Computed values

an adlayer of CO on N/Ti-terminated TiN(100), 1.07 nm² cell by r²SCAN+rVV10//rev-vdW-DF2 (remark: not checked against measurements; at best metastable in rev-vdW-DF2; a forced packing, past saturation) => mean adsorption energy per adsorbate (negative if bound) (15.8 per nm²) -0.17 eV
gaseous InMe2(GeH3), name: (germyl)dimethylindium by ωB97M-V without VV10//ωB97X-D3(BJ) => dipole moment 1.30 D
Cl-covered Si(001)-2×1, reaction PH3(g) + Cl* → PH2* + HCl(g) (exchange with a surface group; the two bonds swap partners) at a surface Ge atom next to Ge, 2.36 nm² cell by RPBE//r²SCAN+rVV10 (remark: not checked against measurements) => adsorption energy before reaction (negative if bound) 0.06 eV, reaction energy (from the separated reactants to the separated products) 0.27 eV, reaction energy (from the separated reactants to the adsorbed products, before desorption) 1.34 eV
wurtzite CoO(0001) with 5.7 bridging OH per nm² (a model of native cobalt oxide), reaction MoCl5 → MoCl4* + Cl* at a full inhibitor layer of acetylacetone (enol) (bound by Hacac + OH* → C5H7O2* + H2O; 2.8 per nm²), less one molecule per cell,, 1.40 nm² supercell by optB88-vdW//r²SCAN+rVV10 (remark: not checked against measurements; a product has no bond to the surface, and might desorb; a surface atom is drawn up, over an unknown barrier; this method nearly closes the oxide's gap) => reaction energy (from the separated reactants to the adsorbed products) -3.50 eV
amorphous Ga-Zn oxide (Ga:Zn = 1:1), Ga atom (bonded to 4 O; 2.71 Å from the defect) at interstitial H (charge +1; as a hydroxyl; nearest metals Ga at 2.2 Å, Zn at 2.4 Å, Zn at 2.5 Å, Zn at 2.6 Å and Ga at 2.7 Å) by LAK on r²SCAN geometries (remark: such values missed their lab check; a learned potential made the glass) => quadrupole coupling C_Q of ⁷¹Ga 11.3 MHz
CuAl2 (I4/mcm), B migration by the interstitial mechanism by PBEsol on rescaled r²SCAN geometries (remark: not checked against measurements) => migration barrier for diffusion along [001] (without zero-point energy) 0.29 eV, migration barrier for diffusion along [001] (with zero-point energy from r2SCAN) 0.27 eV
amorphous Ga₂O₃, Ga atom (bonded to 4 O at 1.86 to 1.91 Å), pristine structure from quench run 4 by r²SCAN with semicore states (remark: such values missed their lab check; a learned potential made the glass; the sign means little, as η is near 1) => quadrupole coupling C_Q of ⁷¹Ga 20.4 MHz
β-Si3N4 (P63/m), Ge on Si's site next to O on N's site, charge 0, spin 1/2, on the N site with 3 Si at a mean 1.73 Å, about Cs symmetry, nucleus: Si with 4 N at 1.71 to 1.76 Å, 2.78 Å from the atom with the most spin, mean of 2 alike by DD-PBE0 on HSE06 geometries (remark: this charge is never the stable one; the isotropic part lacks core polarization) => isotropic ²⁹Si hyperfine coupling a -0.89 MHz, axial ²⁹Si hyperfine coupling b (A∥ = a + 2b) -1.10 MHz
wz-AlN:Sc (41.7 at.% of cations) with Sc in unbroken [0001] columns, unstrained single-domain Al₂₈Sc₂₀N₄₈ supercell by r²SCAN => piezoelectric constant e33 2.83 C/m², piezoelectric constant e31 -0.77 C/m², piezoelectric constant e15 -0.21 C/m², piezoelectric constant e31,f of a clamped film -2.78 C/m²
the gas-phase reaction Mo(cyclo[CH2CHCHCHCHCHCH])(CO)2 + HOSiH2OSiH2OH → MoH(cyclo[CH2CHCHCHCHCHCH])(OSiH2OSiH2OH)(CO)2, second reactant: a molecular model of a pair of neighbouring silanols; surface modeled: silica by transition-state theory with Eckart tunneling on ωB97M-V//ωB97X-D3(BJ) (remark: not checked against measurements; a proton relay through the neighboring OH wasn't searched, and can be far lower; overstated, as the saddle lies below the reactants) => log10 of the reaction probability per collision (100 °C, high-pressure limit) -6.3, log10 of the reaction probability per collision (200 °C, high-pressure limit) -6.5, log10 of the reaction probability per collision (300 °C, high-pressure limit) -6.7, log10 of the reaction probability per collision (400 °C, high-pressure limit) -6.8
SiGe (F-43m) with Bi on 3.12% of the Si sites (7.3×10²⁰ cm⁻³), ordered alloy, periodic array of neutral dopants, at the undoped r2SCAN lattice, no spin-orbit coupling by r²SCAN (remark: not checked against measurements) => shift of the valence band edge on doping (aligned at the host's cores) -0.026 eV, spectral weight kept by the valence band edge 98 %, share of the valence band edge on Bi 2.9 %, shift of the conduction band edge on doping (aligned at the host's cores) -0.077 eV, spectral weight kept by the conduction band edge 87 %, share of the conduction band edge on Bi 5.2 %
gas-phase dissociative electron attachment e⁻ + SbHMe → SbMe + H⁻ by B2GP-PLYP-D3(BJ)//ωB97X-D3(BJ) (remark: not checked against measurements) => thermochemical threshold energy at 0 K 2.03 eV
AlP (F4̄3m), Ca on Al's site at the intrinsic stacking fault on (111), charge state -1, relative to its bulk site on the lower-energy side of the polar fault by HSE06 on r²SCAN geometries (VASP) (remark: not checked against measurements; uncertain by about 0.005 eV from the potential step across the fault) => site energy (0.4 Å from the fault's middle towards the cation face, in hexagonal stacking) -0.130 eV, site energy (2.8 Å from the fault's middle towards the anion face, in hexagonal stacking) -0.040 eV
amorphous SiO₂ with 4.1 OH/nm², band of the O-H stretch of hydrogen-bonded OH bonded to Si (the higher in wavenumber of 2 such; one mode per cell) at the reacting site before the step O-H* + SiMe3(NMe2) → O-SiMe2(NMe2)* + CH4, cell area 1.5 nm² by r²SCAN+rVV10 (remark: such values missed their lab check in r2SCAN+rVV10; one small patch, and a learned potential made the glass; rough for a hydrogen-bonded group) => anharmonic wavenumber (Morse estimate) 3388 cm-1
Ir(cyclo-CCHCHCHCH)* → Ir* + cyclo-CCHCHCHCH* on Ir(111) by optB88-vdW//rev-vdW-DF2 (remark: the same calculation in rev-vdW-DF2 missed its lab check) => activation barrier from the adsorbed reactant 0.88 eV
non-crystalline In–Ga–Zn oxide with [In]:[Ga]:[Zn] = 1:3:6, O atom (bonded to 1 Ga and 3 Zn; 3.90 Å from the defect) at an O vacancy (charge +2; the missing O was bonded to 1 Ga and 3 Zn; nearest metals Zn at 2.0 Å, Zn at 2.5 Å, Zn at 2.7 Å, Ga at 2.8 Å and Ga at 3.1 Å) by r²SCAN (remark: not checked against measurements; a learned potential made the glass; includes a lasting rearrangement of the glass; without the cell's charged background, about 0.2 eV higher per unit of positive charge; with the core hole its sign may differ) => initial-state O 1s binding-energy shift (relative to its element's mean in the defect-free film) -0.11 eV, initial-state O 1s binding-energy shift (relative to the same atom without the defect) -0.26 eV
monoclinic HfO₂, space group P21/c, with Sn substituted on 37.5% of the cation sublattice, σ = 0, single SQS configuration, Hf₂₀Sn₁₂O₆₄ by r²SCAN+rVV10 (remark: not checked against measurements; the monoclinic phase is strongly distorted) => shortest edge of the pseudocubic cell 5.001 Å, middle edge of the pseudocubic cell 5.132 Å, longest edge of the pseudocubic cell 5.479 Å
(001) SrTiO₃/LaAlO₃ perovskite SL, 2 and 2 cation planes in turn, stress-free, space group P4bm, pseudocubic axes a ≤ b, single domain at 0 K and fixed strain by LDA (remark: the same calculation in r2SCAN+rVV10 missed its lab check; omits the quantum motion that keeps real SrTiO3 non-polar) => mean static permittivity 50.8, static permittivity normal to the layers 30.2, static permittivity along a 61.1, static permittivity along b 61.1, static permittivity along c 30.2
ZrCl(OH)⁺ + Cl + 2e⁻ channel in electron ionization of gaseous ZrCl₂(OH) by r²SCAN-D4//ωB97X-D3(BJ) (remark: not checked against measurements) => thermochemical threshold energy at 0 K 12.04 eV
gaseous Y(SMe)3 by PBE0-D3(BJ) => dipole moment 0.04 D, HOMO energy -6.78 eV, theoretical HOMO-LUMO gap 4.79 eV, zero-point energy 303.7 kJ/mol, standard entropy at 298 K 479 J/(mol K), harmonic wavenumber of the strongest infrared band 365 cm-1
single P_Si defect 5.6 Å beneath the Si-terminated ZrSi₂(021) surface, axes c < a < b by r²SCAN+rVV10 on rescaled rev-vdW-DF2 geometries (remark: the same calculation in rev-vdW-DF2 missed its lab check on pure metals) => substitution energy (P taken from gaseous PH3 minus 3/2 H2, Si returned to solid Si) -0.56 eV
V (Im3̄m), coherent twin boundary on (112), laterally shifted from the ideal geometry, 3% out-of-plane tension, constant-stress work term included by r²SCAN (remark: not checked against measurements; a lower, probably false magnetic state was set aside) => fault energy 216 mJ/m²
the reaction AlHCl* → AlH* + Cl* on W(110) by harmonic transition-state theory on r²SCAN+rVV10//rev-vdW-DF2 (remark: the same calculation in rev-vdW-DF2 missed its lab check on barriers) => log10 of the forward rate constant in s⁻¹ (200 °C) 6.0, log10 of the forward rate constant in s⁻¹ (300 °C) 7.1, log10 of the forward rate constant in s⁻¹ (400 °C) 7.8, log10 of the backward rate constant in s⁻¹ (300 °C, per site at unit coverages) 7.6
the reaction CCHC* → CHC* + C* on Ni(111) by r²SCAN+rVV10//rev-vdW-DF2 (remark: the same calculation in rev-vdW-DF2 missed its lab check) => activation barrier from the adsorbed reactant 1.19 eV